{"formula": "atomic O adsorbed on α-quartz SiO2(0001) with 9.7 geminal silanols per nm²", "case": "coverage of 0.70 nm⁻²", "xc": "RPA@PBEsol//r2SCAN+rVV10", "remark": "not checked against measurements; at best metastable, as a reacted form is lower in r2SCAN+rVV10; a bond of the surface opens", "E_slab+ads − E_slab − E_ads,free [eV]": -0.73}
{"formula": "CH3CCH adsorbed on C54-TiSi2(111) with Si termination", "xc": "optB88-vdW//rev-vdW-DF2", "remark": "the same calculation in rev-vdW-DF2 missed its lab check", "chemisorption or physisorption energy (negative if bound) [eV]": -2.33, "formation energy referenced to gas-phase CH4 and H2 [eV]": 2.44}
{"formula": "adsorbed SOCl2 on amorphous HfO2 at an OH coverage of 6.7 groups per nm²", "case": "molecular adsorption, coverage 0.84 nm⁻²", "xc": "ωB97M-V//r2SCAN+rVV10", "remark": "not checked against measurements; one small patch, and a learned potential made the glass; at best metastable, as a reacted form is lower in r2SCAN+rVV10", "E_slab+ads − E_slab − E_ads,free [eV]": -0.95}
{"formula": "SiMe3(NMe2) adsorbed on Si(100)-(2×1), with one H on each dimer atom", "case": "coverage 0.85 per nm², intact", "xc": "HSE06-D3//r2SCAN+rVV10", "remark": "not checked against measurements", "E_slab+ads − E_slab − E_ads,free [eV]": -0.55}